DFT results

BiAuPd5 (#123)
functional: MS-PBEl
DOS within ~0.2 eV of EF: 0.676 states/eV per atom

PtTiSe2Te2 (#164)
functional: DFT-HSE06
DOS within ~0.2 eV of EF: 0.152 states/eV per atom

Au2Nb (#191)
functional: rSCAN
DOS within ~0.2 eV of EF: 0.308 states/eV per atom
mean magnitude of the group velocity on the Fermi surface: 6.136 10⁵ m/s

Li3MgAl4 (P-4m2)
functional: DFT-PBEsol
DOS within ~0.2 eV of EF: 0.382 states/eV per atom

Ti2FeTe4 (#12)
functional: DFT-r2SCAN
DOS within ~0.2 eV of EF: 0.686 states/eV per atom

Ni2Rh4Ti2B (#139), uniaxial [110] strain of -1%
functional: DFT-r2SCAN
DOS within ~0.2 eV of EF: 0.628 states/eV per atom
strain energy Es: 0.841 meV/atom
uniaxial stress (+ tensile, − compressive): -2.273 GPa

In2HgPt3 (#123), (001) plane strained biaxially by +4.5%
functional: DFT-r2SCAN
DOS within ~0.2 eV of EF: 0.392 states/eV per atom
average in-plane normal stress (+ tensile, − compressive): 0.230 GPa

FeCu2Au (R-3m)
functional: DFT-r2SCAN
DOS within ~0.2 eV of EF: 0.551 states/eV per atom
mean magnitude of the group velocity on the Fermi surface: 4.949 10⁵ m/s
spin polarization near EF: -51.31 %
max. atomic spin moment ms: 3.064 μB

GaZr2B (#166)
functional: DFT-HSE06
DOS within ~0.2 eV of EF: 0.349 states/eV per atom
mean magnitude of the group velocity on the Fermi surface: 6.032 10⁵ m/s

Ni2In3 (P-3m1), +0.75% uniaxial strain along [11-20]
functional: DFT-r2SCAN
DOS within ~0.2 eV of EF: 0.318 states/eV per atom
strain energy Es: 0.405 meV/atom
uniaxial stress (+ tensile, − compressive): 0.956 GPa

LaCaSeS (#99)
functional: DFT-HSE06
DOS within ~0.2 eV of EF: 0.264 states/eV per atom

Sn3SeTe5 (P3m1)
functional: mBEEF
DOS within ~0.2 eV of EF: 0.542 states/eV per atom